First-principles data

α-cristobalite SiO₂(101) surface with 4.9 single silanol groups per nm², band of the bend of OH bonded to Si (mixed with the Si-O stretch of OH bonded to Si; motion of the slab's own bonds; one mode per cell) at the reacting site after the step O-HfBr3* + H → O-HfBr2* + HBr (earlier: HfBr4 binds at O-H and loses Br as HBr), simulation cell of 1.6 nm² by rev-vdW-DF2 (remark: such values missed their lab check in r2SCAN+rVV10; the product may have lower forms) → harmonic wavenumber 903 cm-1